Computed values

With GGA-PBE, we obtain for tetragonal Tl2InGaSe4 (I-42m) (under uniaxial strain of +1.5% in the [001] direction) (remark: doubtful) a mean electronic relative permittivity of 9.017 and a long-wavelength refractive index (mean over directions) of 3.003.

With GGA-PBEsol, we obtain for LiInO2 (I41/amd) (+3.6% biaxial strain in the (100) plane) a calculated smallest direct gap of 2.340 eV.

With GGA-PBEsol, we obtain for hexagonal K5LiSe3 (P-62m) a formation energy of -0.99 eV/atom.

Experiment gives MgSiN2 (Pna21) a density of 3.12 g/cm³ (X-ray density, X-ray powder diffraction). Calculations on rhombohedral MgSiN2 (R3m) with GGA-PBE yield a density of 3.012 g/cm³, a mean distance to the nearest neighbour of 1.794 Å, a lattice constant a of 3.098 Å, a lattice constant c of 16.00 Å and a mean distance from the Mg site to its 4 nearest neighbours of 2.021 Å.

Calculations on orthorhombic HfZrTi2O8 (C222) (under uniaxial strain of -3% in the [010] direction) with r²SCAN yield an energy relative to the unstrained cell of 5.258 meV/atom and a uniaxial stress, positive in tension of -4.223 GPa.

With LDA, we obtain for rock-salt BaO (Fm-3m) (at 4 GPa) a hole mass (harmonic mean over directions) of 0.866 m_e.

Calculations on SiGe (R-3m) (+3% biaxial strain in the (10-10) plane) with LDA yield a volume of 21.8 Å³/atom.

With LDA (VWN), we obtain for hexagonal MoVS4 (P-6m2) a density of states within about 0.2 eV of the Fermi level of 0.511 states/eV per atom and a largest spin moment on one atom of 0.000 μB.